## Sr2Zr3N5 (No. 11)
DFT (r2SCAN) results
compression modulus: 152 GPa

## KPa3O8 (No. 166)
r2SCAN+rVV10 results
compression modulus: 117 GPa

## MgTe (No. 164)
r2SCAN+rVV10 results
compression modulus: 22 GPa

## OsIr2 (No. 71)
DFT (r2SCAN) results
compression modulus: 397 GPa

## LaRuGe (P21/c)
DFT (r2SCAN) results
compression modulus: 82 GPa

## Ta6W5Sn2 (No. 123)
DFT (r2SCAN) results
compression modulus: 193 GPa

## NdCo3Si2 (No. 191)
DFT (r2SCAN) results
compression modulus: 173 GPa

## Pd6AuAl (P4/mmm)
DFT (r2SCAN) results
compression modulus: 178 GPa

## Ba2CeThO6 (P21/c)
DFT (r2SCAN) results
compression modulus: 118 GPa

## HfZr2WC4 (P63/mmc)
DFT (r2SCAN) results
compression modulus: 273 GPa

## SrNb2Se4 (No. 11)
r2SCAN+rVV10 results
compression modulus: 68 GPa

## LaHfN2 (No. 194)
DFT (r2SCAN) results
compression modulus: 179 GPa

## Rb2Ir3O8 (No. 12)
DFT (r2SCAN) results
compression modulus: 73 GPa

## MgAl2Se4 (Pc)
r2SCAN+rVV10 results
compression modulus: 38 GPa

## Ti(PO3NH3)(PO4) (P3)
r2SCAN+D4 results
compression modulus: 37 GPa

## TiReSi4 (No. 123)
DFT (r2SCAN) results
compression modulus: 197 GPa

## ScHf2IrGe2 (No. 63)
DFT (r2SCAN) results
compression modulus: 138 GPa

## Lu15NiScTi7O40 (No. 1)
DFT (r2SCAN) results
compression modulus: 135 GPa

## Sc3Ti3N5 (No. 12)
DFT (r2SCAN) results
compression modulus: 206 GPa

## LiMgScTe3 (No. 182)
r2SCAN+rVV10 results
compression modulus: 53 GPa

## TaW2Co2NiB3 (P21/c)
DFT (r2SCAN) results
compression modulus: 334 GPa

## Ru8PdZn7Sb8 (No. 225)
r2SCAN+rVV10 results
compression modulus: 139 GPa

## Li3TaO4 (No. 13)
DFT (r2SCAN) results
compression modulus: 101 GPa

## CsGaTiGeO6 (No. 5)
DFT (r2SCAN) results
compression modulus: 13 GPa

## Fe9Ga (No. 83)
DFT (r2SCAN) results
compression modulus: 164 GPa

## SrSc34O6N29 (No. 87)
DFT (r2SCAN) results
compression modulus: 202 GPa

## CuNi3Te4 (C2/m)
r2SCAN+rVV10 results
compression modulus: 104 GPa

## KPO3 (No. 198)
DFT (r2SCAN) results
compression modulus: 25 GPa

## Ca3Hf5Zr2N10 (R-3m)
DFT (r2SCAN) results
compression modulus: 212 GPa

## Sn2GeO6 (No. 60)
DFT (r2SCAN) results
compression modulus: 219 GPa

## TaV3O10 (P4)
DFT (r2SCAN) results
compression modulus: 45 GPa

## Y6Hf12Ga4N9 (No. 12)
DFT (PBEsol) results
compression modulus: 155 GPa